According to PBEsol on HSE06 geometries, Zr on Al's site next to a vacancy of Al in wurtzite AlN (P63mc) (charge +1, spin 3/2, about Cs symmetry, nucleus: Al with 4 N at 1.87 to 1.88 Å, 1.87 Å from the atom with the most spin, mean of 2 alike) (remark: the ground state is unsure; the sign means little, as η is near 1) has a quadrupole coupling constant C_Q(²⁷Al) of -2.60 MHz.

At the r2SCAN on HSE06 geometries level, a defect pair of substitutional yttrium on the aluminum site and a native oxygen interstitial (Y(Al)–O(i)) in α-Al2O3 (charge -1, spin 1/2, about C1 symmetry, nucleus: Al with 6 O at 1.84 to 2.02 Å, 1.84 Å from the atom with the most spin) (remark: this charge is never the stable one) shows a quadrupole coupling constant C_Q(²⁷Al) of -5.01 MHz and a N↑ − N↓ in the atom's Voronoi cell of -0.007 electrons.